Computed values

Crystal	Space group	System	Theory	Remark	Isotropic ⁸⁷Sr hyperfine coupling a [MHz]	Axial ⁸⁷Sr hyperfine coupling b (A∥ = a + 2b) [MHz]
monoclinic HfO2	P21/c	Sr on Hf's site next to W on Hf's site, charge -2, spin 1, about C1 symmetry, nucleus: Sr with 7 O at 2.27 to 2.47 Å, part of the defect, 3.34 Å from the atom with the most spin	DD-PBE0 on HSE06 geometries	the isotropic part lacks core polarization	-0.91	-0.14
ordered Hf0.5Zr0.5O2	Pc	La_Zr-Sr_Hf pair, polar orthorhombic phase, Hf and Zr in alternate (001) planes, charge 0, spin 1/2, about C1 symmetry, nucleus: Sr with 8 O at 2.31 to 3.11 Å, part of the defect, 5.73 Å from the atom with the most spin	r²SCAN on HSE06 geometries	the defect's images may have set the spin's place; the isotropic part lacks core polarization	0.07	-0.03
tetragonal SrTiO3	I4/mcm	Na on Sr's site next to Na on Sr's site, charge -1, spin 1/2, about C1 symmetry, nucleus: Sr with 12 O at 2.59 to 2.93 Å, 2.79 Å from the atom with the most spin	PBEsol on HSE06 geometries	this charge is never the stable one; some of the distortion may be the host's own; the isotropic part lacks core polarization	1.81	-0.07